Formula  Symmetry  Case  Method  Remark  Nearest-neighbour Cu–Te distance, charge state +2 [angstrom]  Cu displacement from the ideal lattice site, charge state +2 [angstrom]  Nearest-neighbour Cu–Te distance, charge state +1 [angstrom]  Cu displacement from the ideal lattice site, charge state +1 [angstrom]  Nearest-neighbour Cu–Te distance, charge state -1 [angstrom]  Cu displacement from the ideal lattice site, charge state -1 [angstrom]
2H-MoTe2  P6_3/mmc  Cu-on-Mo substitution (Cu(Mo))  r2SCAN+rVV10  this charge state isn't settled  2.64  0.05  2.63  0.04  2.60  0.09